amorphous HfO2 surface bearing 6.7 OH groups per nm², reaction O-[C3H9Si]* + ZrCl4 → O-ZrCl3* + [C3H9Si]Cl at a full inhibitor layer of (dimethylamino)trimethylsilane (bound by SiMe3(NMe2) + H* → SiC3H9* + C2H7N; 2.5 per nm²), lateral cell area 1.19 nm², under 10 Pa of gas by transition-state theory on optB88-vdW//r2SCAN+rVV10 (remark: not checked against measurements; one patch of a glass that a learned potential made; with estimated vibrations) => log10 of the net turnover frequency in s⁻¹ at 150 °C, neglecting competing reactions -2.0, log10 of the net turnover frequency in s⁻¹ at 250 °C, neglecting competing reactions -1.9, log10 of the net turnover frequency in s⁻¹ at 350 °C, neglecting competing reactions -1.8
bare tungsten(110), tris(dimethylamino)silane adsorbed on a full inhibitor layer of aniline (bound by aniline → C6H6N* + ½ H2; 2.7 per nm²), lateral cell area 1.48 nm², under 10 Pa of gas by transition-state theory on r2SCAN+rVV10 (remark: not checked against measurements; with estimated vibrations) => log10(equilibrium coverage) of the molecularly adsorbed species at 250 °C, as a fraction of sites and with reactions neglected -7.0
bare ruthenium(0001), tetrakis(dimethylamido)hafnium adsorbed on a full inhibitor layer of 1,3-diisopropylimidazol-2-ylidene (bound by IiPr → C9H15N2* + ½ H2; 1.9 per nm²), lateral cell area: 1.57 nm² by optB88-vdW//r2SCAN+rVV10 (remark: not checked against measurements) => energy of molecular adsorption, with negative values meaning bound -0.95 eV
Si(110), with one H on each top Si atom, MoCl5 adsorbed, 1.25 nm² cell by r2SCAN+rVV10 => minimum Mo(molecule)–H(surface) distance 2.92 Å, Δd_max(Mo–Cl)/d0 upon adsorption 4 %
bare TiN(100) slab, reaction Mo(CO)6 → Mo(CO)5* + CO* at a full inhibitor layer of methanesulfonic acid (bound by MeSO3H → CH3SO3* + ½ H2; 5.6 per nm²), less one molecule per cell,, lateral cell area: 1.78 nm² by rev-vdW-DF2//r2SCAN+rVV10 (remark: not checked against measurements; a surface atom is drawn up, over an unknown barrier; from a constrained structure, not a true saddle; its electronic state is in doubt) => transition-state energy relative to the separated reactants 3.90 eV, ΔE‡ (from the adsorbed state) 4.57 eV, ETS(inhibited) − ETS(uninhibited), each at its best site 4.47 eV
bare copper(111), reaction C8H20NSi* + H2 → SiMe2(nBu)(NMe2) + H* at a full inhibitor layer of butyl(dimethylamino)dimethylsilane (bound by SiMe2(nBu)(NMe2) → SiC8H20N* + ½ H2; 1.3 per nm²), lateral cell area 1.48 nm², under 10 Pa of gas by transition-state theory on optB88-vdW//r2SCAN+rVV10 (remark: r2SCAN+rVV10 missed its lab check on layers' densities and losses) => log10 of the net turnover frequency in s⁻¹ at 150 °C, neglecting competing reactions -6.3, log10 of the net turnover frequency in s⁻¹ at 250 °C, neglecting competing reactions -4.6, log10 of the net turnover frequency in s⁻¹ at 350 °C, neglecting competing reactions -3.5, log10 of the net turnover frequency in s⁻¹ at 450 °C, neglecting competing reactions -2.6
bare molybdenum(110), H2 adsorbed on a full inhibitor layer of iodoethane (bound by EtI → C2H5* + I*; 2.6 per nm²), lateral cell area: 1.54 nm² by r2SCAN+rVV10 => minimum H(molecule)–I(surface) distance 3.48 Å, Bader charge of the adsorbate -0.01 e
hydroxylated monoclinic ZrO2 (-111) surface with a bridging OH density of 4.5 nm⁻², H2O adsorbed on a full inhibitor layer of ethanol (bound by EtOH + OH* → C2H5O* + H2O; 4.5 per nm²), lateral cell area: 1.33 nm² by transition-state theory on r2SCAN+rVV10 (remark: this method missed its lab check on layers' densities and losses) => activation energy for molecular desorption from the Arrhenius equation at 250 °C 1.20 eV, log10 of the pre-exponential factor for molecular desorption in s⁻¹ at 250 °C 16.9, base-10 logarithm of the rate constant for desorption of the intact molecule in s⁻¹ at 150 °C 2.6, base-10 logarithm of the rate constant for desorption of the intact molecule in s⁻¹ at 250 °C 5.3, base-10 logarithm of the rate constant for desorption of the intact molecule in s⁻¹ at 350 °C 7.2, base-10 logarithm of the rate constant for desorption of the intact molecule in s⁻¹ at 450 °C 8.5
amorphous SiO2 with 4.1 OH per nm², reaction O-H* + HfCl4 → O-HfCl3* + HCl at a full inhibitor layer of (dimethylamino)dimethyl(3,3,3-trifluoropropyl)silane (bound by SiMe2(C2H4CF3)(NMe2) + H* → SiC5H10F3* + C2H7N; 2.1 per nm²), less one molecule per cell,, 1.45 nm² cell by r2SCAN+rVV10 (remark: not checked against measurements; one patch of a glass that a learned potential made; the slab has a lower form) => transition-state energy relative to the separated reactants -0.30 eV, ΔE‡ (from the adsorbed state) 0.62 eV, ETS(inhibited) − ETS(uninhibited), each at its best site 0.43 eV, adsorbed-product state energy with respect to the isolated reactants -0.63 eV, energy of the separated products relative to the separated reactants -0.21 eV
bare NiAl(110) slab, reaction [C4H9S]* + Hf(NMe2)4 → NMe2* + [C4H9S]Hf(NMe2)3 (Hf(NMe2)4 = tetrakis(dimethylamido)hafnium) at a full inhibitor layer of butanethiol (bound by BuSH → C4H9S* + ½ H2; 6.5 per nm²), less one molecule per cell,, lateral cell area 0.92 nm², under 10 Pa of gas by transition-state theory on optB88-vdW//r2SCAN+rVV10 (remark: not checked against measurements; a lower path may exist; a surface atom is drawn up, over an unknown barrier; an inhibitor lifts off the surface, over an unknown barrier; from a constrained structure, not a true saddle; the reference layer relaxed to a lower form; with estimated vibrations) => kB T² d ln k/dT for the reaction from the adsorbed state at 250 °C 2.72 eV, log10 of the rate constant from the adsorbed state in s⁻¹ at 250 °C -17.7, log10 of the fraction of impinging molecules that react at 250 °C -27.1